First-principles data

[r²SCAN+D3(BJ)] K₂SeO₃ (P3̄m1, No. 164): volume = 18.6 Å³ per atom